[r2SCAN+D4] MoOF₄ (I4): calculated band gap = 4.24 eV
[rVV10] Pb₂Al₂Te₅ (P3̄m1): calculated band gap = 0.21 eV